According to r2SCAN+rVV10, the reaction BuPO3H2 → O2P(OH)Bu* + H* (by O-H scission; BuPO3H2 = butylphosphonic acid) on bare Ru(0001) (1.01 nm² cell) has a O-H distance at the transition state (a bond that the reaction breaks) of 1.25 Å, a lower bound on the transition state's imaginary frequency of 1199 cm-1 and a zero-point correction to the transition-state energy (relative to the separated reactants) of -0.21 eV. At the r2SCAN+rVV10 level, the etch step *OH + *OH → *O + H2O(g) (H2O forming from OH and a neighbouring OH; once the site has reacted with 2 HF) on bare α-Al2O3(0001) (1.37 nm² cell) shows a O-H distance at the transition state (a bond that the reaction forms) of 0.99 Å, a O-H distance at the transition state (a bond that the reaction breaks) of 1.99 Å, a O-Al distance at the transition state (a bond that the reaction breaks, shortest of 3) of 1.98 Å, a O-Al distance at the transition state (a bond that the reaction breaks, longest of 3) of 2.97 Å and a lower bound on the transition state's imaginary frequency of 124 cm-1. According to r2SCAN+rVV10, the reaction phenol → OPh* + H* (by O-H scission) on clean W(110) (cell footprint 1.13 nm²) has a O-H distance at the transition state (a bond that the reaction breaks) of 1.22 Å, a lower bound on the transition state's imaginary frequency of 1280 cm-1 and a zero-point correction to the transition-state energy (relative to the separated reactants) of -0.26 eV. According to r2SCAN+rVV10, the reaction tBuCOOH → C5H9O* + O* + H* (in which further bonds part too; tBuCOOH = pivalic acid) on clean Mo(110) (cell footprint 1.12 nm²) has a O-H distance at the transition state (a bond that the reaction breaks) of 1.26 Å, a lower bound on the transition state's imaginary frequency of 1418 cm-1 and a zero-point correction to the transition-state energy (relative to the separated reactants) of -0.24 eV. At the r2SCAN+rVV10 level, the etch step H(g) → H (on its neighbour O), with none of the surface's bonds parted (the first reaction of H• near the Si-O back bond of (*O)2(*S)SiF; S in place of one of the site's O neighbours) on α-cristobalite SiO2(101) with 4.9 single silanols per nm² (1.63 nm² cell) shows a O-H distance at the transition state (a bond that the reaction forms) of 1.20 Å and a lower bound on the transition state's imaginary frequency of 1251 cm-1. At the r2SCAN+rVV10 level, the reaction Hacac → acac* + H* (by O-H scission; Hacac = acetylacetone (enol)) on bare C54-TiSi2(001) (1.57 nm² cell) (remark: other bonds change too; the slab has a lower form) shows a O-H distance at the transition state (a bond that the reaction breaks) of 1.30 Å, a lower bound on the transition state's imaginary frequency of 1314 cm-1 and a zero-point correction to the transition-state energy (relative to the separated reactants) of -0.17 eV. At the r2SCAN+rVV10 level, the reaction PhPO3H2 → C6H6O3P* + H* (by O-H scission; PhPO3H2 = phenylphosphonic acid) on clean Cu(111) (cell footprint 0.88 nm²) shows a O-H distance at the transition state (a bond that the reaction breaks) of 1.40 Å, a lower bound on the transition state's imaginary frequency of 1166 cm-1 and a zero-point correction to the transition-state energy (relative to the separated reactants) of -0.21 eV.